{"formula": "the gas-phase dissociation BMe2(SiMe3) → BMe2 + SiMe3", "xc": "B2GP-PLYP-D3(BJ)//ωB97X-D3(BJ)", "remark": "not checked against measurements", "bond dissociation energy at 0 K [eV]": 3.56}
{"formula": "the first transition state in the aqueous cleavage of the Ti-O bond of Ti(OH)3-OTi(OH)3 (a cluster model of TiO2) by H3PO4", "case": "4 further explicit waters, etchant at 1 mol/L, a path on which the metal first binds the new group; at this point: Ti-O forms", "xc": "ωB97M-V/SMD//B3LYP-D4", "Wiberg bond index of the Ti–O bond to the leaving group": 0.67, "IAO atomic charge at the Ti centre [e]": 1.49, "q_IAO(leaving O) [e]": -0.70, "bond order (Wiberg) of the nascent Ti–O bond": 0.17}
{"formula": "hexagonal lanthana", "sg": "P-3m1, #164", "case": "silicon-nitrogen pair (Si_La–N_O), charge 0, on the O site with 4 La at 2.37 to 2.45 Å, atom: O with 1 Si at 1.68 Å and 3 La at 2.64 to 2.73 Å, 1.7 Å from the defect", "xc": "r2SCAN ΔSCF", "remark": "such values missed their lab check", "O 1s core-level shift relative to the same site in the perfect crystal [eV]": 0.81, "O 1s core-level shift with respect to the site-averaged pristine bulk value [eV]": 0.95, "O 1s initial-state CLS vs. the equivalent site in defect-free bulk [eV]": 0.34, "screening contribution to the O 1s binding-energy shift with respect to the corresponding site in the pristine crystal [eV]": 0.47}
{"formula": "gallium arsenide", "case": "hydrogen-tin pair (H_i–Sn_Ga), charge +1, spin 1/2, about C3v symmetry, nucleus: As with 3 Ga at 2.47 Å and 1 Sn at 2.60 Å, 2.6 Å from the atom with the most spin, mean of 3 alike", "xc": "r2SCAN on HSE06 geometries", "remark": "this charge is never the stable one", "eQV_zz/h at the ⁷⁵As nucleus [MHz]": 59.9, "net unpaired spin inside the atomic Voronoi polyhedron [electrons]": 0.071}